First-principles data

crystal & symmetry & case & theory & result \\
\hline
Ti2NbCN2 & I4/mmm & - & r2SCAN & average DOS within approximately ±0.4 eV of the Fermi level 0.371 states/eV per atom \\
face-centered cubic cobalt metal & - & substitutional hafnium, doped with 3.7% hafnium & r2SCAN+rVV10 & average DOS within approximately ±0.4 eV of the Fermi level 0.758 states/eV per atom; electron spin polarization in an energy window around EF -65.38 %; total spin moment per cell 45.75 μB; largest on-site spin moment 1.972 μB \\
SrYPd2 & Pm & - & HSE06 & average DOS within approximately ±0.4 eV of the Fermi level 0.420 states/eV per atom \\
Ti6Ge2Si & P31m, No. 157 & antimony at the silicon position, on 1 of 6 sublattice sites & HISS & average DOS within approximately ±0.4 eV of the Fermi level 0.432 states/eV per atom \\